Calculated properties

r2SCAN on r2SCAN+rVV10 geometries run on amorphous SiO2 with 4.1 OH per nm², Zr atom (in C4H12N2Zr; bonded to 2 N, and to 2 O of the surface) of the adsorbed product of the step O-H* + O-Zr(NMe2)3* → (O)2Zr(NMe2)2* + HNMe2 (earlier: Zr(NMe2)4 binds at O-H and loses NMe2 as HNMe2), coverage 0.69 per nm² (remark: one small patch, and a learned potential made the glass; the surface is metastable, as it has a lower form; the product may have lower forms) finished: ground-state QTAIM charge of Zr = 2.44 e, atoms-in-molecules (AIM) charge on Zr with the core vacancy present and its charge counted = 2.41 e, Bader electron gain ΔN of the adsorbate in response to core ionization (overestimates the transferred charge) = 0.31
r2SCAN meta-GGA run on IrAl (Pm-3m), Zr on Al's site at the antiphase boundary on (110), with a shift of 1/2[1-11], after sliding sideways from the ideal structure finished: Q_Bader(Zr), site nearest the fault plane = 1.75 e, nearest-neighbor distance of Zr on the site nearest the fault plane = 2.621 Å, Bader charge on Zr in the bulk-like region far from the fault = 1.78 e, nearest-neighbor distance of Zr far from the fault = 2.659 Å, defect relaxation volume away from the fault, in the bulk-like region = 10.0 Å^3
r2SCAN meta-GGA run on interstitially incorporated Zr in amorphous TiN, seeded in the largest open-volume sites and relaxed, site-averaged (remark: a learned potential made the glass) finished: atoms-in-molecules (AIM) charge on Zr in its relaxed site = 1.80 e, volume enclosed by the zero-flux surfaces around Zr at its equilibrium site = 12.3 Å^3, Zr magmom, relaxed site = 0.0 μB, distance from Zr to its nearest neighbor at rest = 2.10 Å
r2SCAN on r2SCAN+rVV10 geometries run on hydroxylated monoclinic ZrO2(-111), with 4.5 bridging OH per nm², surface Zr atom (bonded to 6 O, and to N of the adsorbate; 1.2 Å below the adsorbate-free surface's top heavy atom) beside intact adsorbed SiMe3(NHSiMe3), coverage 0.75 per nm² (remark: a bond of the surface opens) finished: ground-state QTAIM charge of Zr = 2.66 e, atoms-in-molecules (AIM) charge on Zr with the core vacancy present and its charge counted = 2.69 e
r2SCAN on r2SCAN+rVV10 geometries run on bare Cu(111), Zr atom (bonded to 4 Cl, and to 5 Cu of the surface) of intact adsorbed ZrCl4, coverage 1.14 per nm² finished: ground-state QTAIM charge of Zr = 2.06 e, atoms-in-molecules (AIM) charge on Zr with the core vacancy present and its charge counted = 1.69 e, Bader electron gain ΔN of the adsorbate in response to core ionization (overestimates the transferred charge) = 1.19
r2SCAN on r2SCAN+rVV10 geometries run on W(110) (clean surface), Zr atom (in C8H23N4Zr; bonded to H and 4 N, and to 2 W of the surface) of reacted Zr(NMe2)4 (split into C8H23N4Zr (on W) and H (on W)), adsorption density 0.88 nm⁻² (remark: other products may be lower) finished: ground-state QTAIM charge of Zr = 2.08 e, atoms-in-molecules (AIM) charge on Zr with the core vacancy present and its charge counted = 1.74 e, Bader electron gain ΔN of the adsorbate in response to core ionization (overestimates the transferred charge) = 1.10
r2SCAN (VASP) run on SiC (P63mc), Zr on Si's site at the single Shockley stacking fault (3,1) on (0001), 4H polytype, Zhdanov numbers counted towards the Si face, charge 0 finished: Q_Bader(Zr), site nearest the fault plane = 2.0 e, closest zirconium–carbon contact at the position nearest the plane of the fault = 2.104 Å, off-center displacement of Zr at the site closest to the fault plane = 0.00 Å, Bader charge on Zr in the bulk-like region far from the fault = 2.0 e, smallest zirconium–carbon separation well away from the fault = 2.107 Å, off-center displacement of Zr far from the fault = 0.07 Å
r2SCAN meta-GGA run on HfZrO4 (Pc), substitutional La impurity at the Hf site, polar orthorhombic phase, alternating Hf/Zr (001) layers, charge state -1 finished: Zr Bader charge averaged over 2 atoms located 3.5 Å from the center of the defect = 2.66 e, Zr Bader charge averaged over 2 atoms located 3.6 Å from the center of the defect = 2.67 e, Hf Bader charge (one atom, 3.6 Å from the defect center) = 2.65 e, O Bader charge (one atom, 3.6 Å from the defect center) = -1.33 e, Zr Bader charge (one atom, 3.7 Å from the defect center) = 2.65 e, Hf Bader charge (one atom, 3.8 Å from the defect center) = 2.63 e